Simulation summary

Within AM05, a neutral Cl vacancy (V_Cl) in Li2TlBiCl6 [R-3] (pure-element reservoirs, 30-atom supercell) (remark: doubtful: it includes the strain energy of another functional's geometry) is found to have a ΔE_f of 2.91 eV.

Within r²SCAN, a neutral La vacancy in LaTiO3 [P-1] (30-atom cell, from the pure elements) is found to have a ΔE_f of 4.53 eV.

A neutral N vacancy (V_N) in Al4NP3 [Amm2] (pure-element reservoirs, 32-atom supercell) was studied in r²SCAN, where its ΔE_f equals 3.75 eV.

A neutral Si vacancy (V_Si) (next to 3 Ti and 3 W) in WTi2C2Si [P3m1] (pure-element reservoirs, 48-atom supercell) was studied in GGA-PBEsol, where its ΔE_f equals 1.83 eV.

Within r2SCAN+SOC, a neutral C interstitial defect (C_i) in Mg6GaSn [P4/mmm] (pure-element reservoirs, 32-atom supercell) is found to have a ΔE_f of 0.28 eV.

A neutral K vacancy in K2LiAlH6 [Fm-3m] (40-atom cell, from the pure elements) was studied in r²SCAN, where its ΔE_f equals 3.58 eV.

Within r2SCAN+rVV10, a neutral H interstitial in Mn2CuGe [P4/mmm] (32-atom cell, from the pure elements) is found to have a ΔE_f of -0.16 eV.

A neutral Ge vacancy (V_Ge) (site 4 of 6) in Ge6SSe4Te [P1] (pure-element reservoirs, 24-atom supercell) was studied in HSE (remark: doubtful: it includes the strain energy of another functional's geometry), where its ΔE_f equals 0.17 eV.

Within r²SCAN, a neutral Fe vacancy (V_Fe) in Ti2FeCoSb2 [P-4m2] (pure-element reservoirs, 24-atom supercell) is found to have a ΔE_f of 0.38 eV.

Within HSE, a neutral H interstitial in Ag8P [I4/mmm] (27-atom cell, Ag-rich) (remark: doubtful: it includes the strain energy of another functional's geometry) is found to have a ΔE_f of 0.73 eV.

A neutral Mo vacancy (V_Mo) (site 1 of 3) in TaMo2N3 [P-31m] (pure-element reservoirs, 36-atom supercell) was studied in r²SCAN, where its ΔE_f equals 0.50 eV.

A neutral Zn vacancy (V_Zn) (site 3 of 7) in MgZn7S7Te [P1] (pure-element reservoirs, 32-atom supercell) was studied in r2SCAN+D3(BJ) (remark: doubtful: it includes the strain energy of another functional's geometry), where its ΔE_f equals 2.71 eV.

A neutral Sc vacancy (V_Sc) (10-fold site) in Sc3Si5 [P1] (Si-rich environment, 32 atoms per supercell) was studied in AM05 (remark: doubtful: it includes the strain energy of another functional's geometry), where its ΔE_f equals 2.05 eV.

A neutral C antisite on the N site (C_N) in Zr2Nb2CN [P4mm] (pure-element reservoirs, 24-atom supercell) was studied in r²SCAN, where its ΔE_f equals 0.93 eV.

Within HSE, a neutral Sb-on-In antisite in InSb2O4Br [P4/mmm] (32-atom cell, from the pure elements) (remark: doubtful: it includes the strain energy of another functional's geometry) is found to have a ΔE_f of 2.13 eV.

Within DFT-LDA, a neutral In vacancy (V_In) in InGaAl2N4 [Amm2] (pure-element reservoirs, 32-atom supercell) (remark: doubtful: it includes the strain energy of another functional's geometry) is found to have a ΔE_f of 6.20 eV.

A neutral As antisite on the Ga site (As_Ga) in GaAl3As3Sb [Pmm2] (pure-element reservoirs, 32-atom supercell) was studied in SevenNet-l3i5 (machine-learned potential), where its ΔE_f equals 1.16 eV.

Within HSE, a neutral Ca vacancy (V_Ca) (site 2 of 3) in Ca3Y [P4/nmm] (Ca-rich environment, 32 atoms per supercell) (remark: doubtful: it includes the strain energy of another functional's geometry) is found to have a ΔE_f of 1.41 eV.

A neutral Pt antisite on the Al site (Pt_Al) (4-fold site) in CaPtPdAl2 [P4/nmm] (pure-element reservoirs, 30-atom supercell) was studied in r²SCAN, where its ΔE_f equals 0.89 eV.

A neutral Zn antisite on the Cu site (Zn_Cu) in Ru2CuZn9 [P4/mmm] (pure-element reservoirs, 48-atom supercell) was studied in GGA-PBEsol, where its ΔE_f equals 0.20 eV.

A neutral N interstitial in Sr2TiTaO6 [Fm-3m] (30-atom cell, from the pure elements) was studied in DFT-LDA (remark: doubtful: it includes the strain energy of another functional's geometry), where its ΔE_f equals 6.28 eV.

Within r²SCAN, a neutral Ru antisite on the Zr site (Ru_Zr) in ZrNbRu2 [P4/mmm] (pure-element reservoirs, 32-atom supercell) is found to have a ΔE_f of 0.81 eV.

Within optB88-vdW, a neutral Li interstitial defect (Li_i) in Hf2ZrSnSe8 [P2/m] (pure-element reservoirs, 24-atom supercell) (remark: doubtful: it includes the strain energy of another functional's geometry) is found to have a ΔE_f of -2.12 eV.

A neutral Ta vacancy (V_Ta) in Ta2CN [P-6m2] (pure-element reservoirs, 36-atom supercell) was studied in r²SCAN, where its ΔE_f equals 4.10 eV.

Within HSE, a neutral Zr vacancy (V_Zr) in Zr3TiIn3Se8 [R-3m] (pure-element reservoirs, 30-atom supercell) (remark: doubtful: it includes the strain energy of another functional's geometry) is found to have a ΔE_f of 1.83 eV.

Within rVV10, a neutral Au vacancy (site 1 of 2) in AuAsS4 [P-1] (36-atom cell, from the pure elements) is found to have a ΔE_f of 0.83 eV.

A neutral O vacancy (V_O) in Tl3BO3 [P63/m] (pure-element reservoirs, 28-atom supercell) was studied in SevenNet-l3i5 (machine-learned potential), where its ΔE_f equals 3.60 eV.

A neutral Mo antisite on the Al site (Mo_Al) (next to 3 Al, 12 Co and 1 Mo) in NbMoCo8Al2 [P3m1] (pure-element reservoirs, 36-atom supercell) was studied in SevenNet-l3i5 (machine-learned potential), where its ΔE_f equals 0.29 eV.

Within r2SCAN+SOC, a neutral Ti vacancy (V_Ti) in Ti2MoRh9 [P4/mmm] (pure-element reservoirs, 48-atom supercell) (remark: doubtful: it includes the strain energy of another functional's geometry) is found to have a ΔE_f of 4.83 eV.

Within PET-OMat-S (machine-learned potential), a neutral Ta vacancy (Vac_Ta) (site 1 of 2) in HfTa4VC4 [R-3m] (pure-element reservoirs, 40-atom supercell) is found to have a ΔE_f of 4.70 eV.

A neutral Si vacancy in YAuSi [P63mc] (24-atom cell, from the pure elements) was studied in r2SCAN+D3(BJ), where its ΔE_f equals 2.14 eV.

Within GGA-PBEsol, a neutral S vacancy (V_S) (site 3 of 3) in Pb8S5SeTe2 [P2/m] (pure-element reservoirs, 32-atom supercell) is found to have a ΔE_f of 2.22 eV.